{"formula": "bare (111) face of copper", "case": "tricarbonyl(trimethylenemethane)ruthenium adsorbed on a full inhibitor layer of acetylacetone (enol) (bound by Hacac → C5H7O2* + ½ H2; 2.7 per nm²), 1.48 nm² periodic slab model", "xc": "rev-vdW-DF2//r²SCAN+rVV10", "remark": "not checked against measurements; it binds more strongly between the inhibitors", "molecular adsorption energy (negative if bound) [eV]": -0.31}
{"formula": "a-Si₃N₄ with 4.3 NH₂/nm² and 4.3 NH/nm²", "case": "bis(ethylcyclopentadienyl)ruthenium adsorbed on a full inhibitor layer of benzotriazole (bound by benzotriazole + NH2* → C6H4N3* + NH3; 3.4 per nm²), 1.16 nm² periodic slab model", "xc": "optB88-vdW//r²SCAN+rVV10", "remark": "not checked against measurements; one patch of a glass that a learned potential made; the slab has a lower form", "molecular adsorption energy (negative if bound) [eV]": -0.93}